clean TiN(100), reaction InMe2* → InMe* + Me* (further dissociation; following InMe3 → InMe2* + Me*; the grafted In is bonded to one N of the surface), 1.16 nm² surface cell
functional: r²SCAN+rVV10
remark: its electronic state is in doubt; the reference surface relaxed to a lower form
TS bond length of the In–C bond that is cleaved: 2.90 Å
lower limit of the transition-state imaginary frequency: 24 cm⁻¹